crystal, space group, theory, polycrystalline shear wave velocity [km/s], Debye temperature from elastic wave velocities [K]
Hf₂SiGe₃N₈, Cm, SevenNet-l3i5 (machine-learned potential), 3.033, 453.7
Mg2Bi3SbO12, Cmm2, r2SCAN meta-GGA, 3.238, 465.0
silver aluminum indium oxide (Ag₂AlInO₄), P3̄1m, MACE-MPA-0 (machine-learned potential), 2.833, 399.3
Fe2TaVO8, Amm2, PET-OMat-S (machine-learned potential), 2.966, 418.3
Sb₂STe₂, P2₁/m, GGA-PBE, 1.194, 122.7
potassium hafnium zirconium fluoride (K₄HfZrF₁₂), C2, SevenNet-l3i5 (machine-learned potential), 2.073, 279.3
MgCd₂ZnTe₃Se, P1, MACE-MPA-0 (machine-learned potential), 1.728, 180.7
PbSbAsO₆, P312, SevenNet-0 (machine-learned potential), 2.534, 347.6